## aqueous [Ti(C2H8O7P2)(OH)2(H2O)2]²⁺, octahedral, singlet, ligand bound by 2 phosphoryl O, protonated at alcohol O and phosphoryl O ×4; ligand, in any protonation state: 1-hydroxyethane-1,1-diphosphonate
ωB97M-V/SMD//B3LYP-D4 with no outer waters results
Ti–ligand phosphoryl O Wiberg bond index: 0.37
minimum titanium–hydroxide Wiberg bond index: 1.16
Ti–OH Wiberg bond order (highest value): 1.17
lowest Ti–O(H2O) WBI: 0.38
largest Ti–O(water) Wiberg bond index: 0.40